Calculated properties

## WMoS4, sheet, +6% uniaxial strain in its plane, at right angles to a shortest lattice vector
HSE06@PBE results
calculated E_gap: 1.93 eV

## TiHf₂VSi₄ (space group Pmmm, orthorhombic)
DFT (PBEsol) results
mass density: 7.751 g/cm^3
nearest-neighbor distance averaged over all atoms: 2.572 angstrom
unit-cell parameter a: 3.664 angstrom
lattice parameter b: 4.440 angstrom
c lattice constant: 7.481 angstrom
avg. NN distance at the V site (12 neighbors): 2.740 angstrom

## NaCd₂ (space group Fd3̄m, cubic)
vdW-DF-cx results
remark: without LO-TO splitting
maximum zone-center phonon frequency (no LO-TO splitting): 204 cm^-1

## GaBN₂ (space group P3m1, trigonal)
HSE06@PBE results
calculated E_gap: 4.42 eV

## Na2O (space group Pn-3m)
PET-OMat-S (machine-learned potential) results
vL (polycrystal): 5.512 km s⁻¹
polycrystalline shear wave velocity: 3.244 km s⁻¹
θD from the mean sound velocity: 384.7 K

## CoNi₃Si₄ (space group R3, rhombohedral), uniaxially strained by +1% along [0001]
PET-MAD-S 1.6 (machine-learned potential) results
elastic strain energy: 0.403 meV atom⁻¹
uniaxial stress σ (positive in tension): 1.099 GPa

## Ag₃Cd (space group P6₃/mmc, hexagonal), uniaxially strained by +2% along [112̄0]
DFT (PBE) results
average DOS within approximately ±0.2 eV of the Fermi level: 0.228 states/eV per atom

## GeS, nanosheet
DFT (PBE) results
remark: doubtful: it relaxed to a cell whose proportions differ from the given one's by over 8%
calculated E_gap: 1.75 eV

## NaLiS₂ (space group P6₃/mmc, hexagonal)
RPBE results
remark: doubtful: the differences between the cells may be largely numerical noise or rounding
conduction-band effective mass: 0.44 mₑ

## In₂Ga₂SbBi₃ (space group Pm, monoclinic), -2.4% biaxial strain parallel to (001)
MACE-MPA-0 (machine-learned potential) results
elastic strain energy: 2.730 meV atom⁻¹
mean in-plane stress σ∥ (positive = tensile): -0.575 GPa

## Tl2Ga2SeTe3 (space group Pma2)
DFT (PBEsol) results
ΔE relative to the Fmm2 configuration: 0.162 meV atom⁻¹

## RuSi (space group F4̄3m, cubic)
DFT (PBE) results
cell volume per atom: 18.8 Å³ per atom